Calculated properties

Q: What does RPBE on rescaled r2SCAN geometries give for a free-standing 0.49 nm thick (11-20) film of MoP (molybdenum phosphide) (P6̄m2) (number of atomic layers N = 3) (remark: not checked against measurements)?
A: The excess energy over the bulk crystal (0 K) is 0.742 eV/atom and the excess energy per nominal surface area (0 K) is 1.98 J/m².

Q: What does r2SCAN+rVV10 give for a free-standing (100) film of 8 cation layers cut from body-centred tetragonal (P42/mnm) GaN (Miller indices referred to a 5.5 × 5.5 × 3.2 Å cell, clean surface) (remark: not checked against measurements)?
A: The spacing between cation layers 1 and 2 (counted from the surface, mean of both faces) is 2.620 Å, the spacing between cation layers 2 and 3 (counted from the surface, mean of both faces) is 2.709 Å, the spacing between cation layers 3 and 4 (counted from the surface, mean of both faces) is 2.727 Å and the spacing between cation layers 4 and 5 (counted from the surface, mean of both faces) is 2.730 Å.

Task: estimate the LDA on rescaled PBEsol geometries result for a (855) slab of Mo (molybdenum) (Im3̄m) (off-cut from (211), not reconstructed) (remark: not checked against measurements).
Answer: surface energy 3.47 J/m²
As measured, Mo (bcc, Im-3m) has a mean surface energy of 2.2 J/m².

Q: What does HSE06 on r2SCAN geometries give for a Zn atom (bonded to 4 O at 1.91 to 2.05 Å) in a-InGaZnO₄ cooled at a rate of 270 × 10¹² K/s (quenched sample no. 4, free of defects) (remark: such values missed their lab check; a learned potential made the glass)?
A: The quadrupole coupling C_Q of ⁶⁷Zn is 21.8 MHz.